Calculated properties

Q: What does PET-MAD-S 1.6 (machine-learned potential) give for hexagonal TiMoN2 (#187) (+1% uniaxial strain parallel to [0001])?
A: The mean atomic volume is 9.9 Å³/atom.

Task: estimate the DFT (PBEsol) result for alpha-GeTe (#160) (-1% (11-20) biaxial strain).
Answer: strain energy per atom 1.818 meV atom⁻¹ and average in-plane stress (tensile positive) -1.064 GPa